DFT results

HSE06 ΔSCF on r2SCAN+rVV10 geometries predicts that a Si atom (in F3Si; bonded to 3 F, and to O of the surface) of reacted SiF4 (split into F3Si (on O) and F (on Si)) on dried amorphous SiO2, with strained, exposed Si and 1.4 free OH per nm² (coverage 0.69 per nm²) (remark: not checked against measurements; one small patch, and a learned potential made the glass; the surface is metastable, as it has a lower form; other products may be lower) has a XPS chemical shift of Si 2p3/2 vs. Si bonded to 4 F in SiF4(g) of -1.35 eV.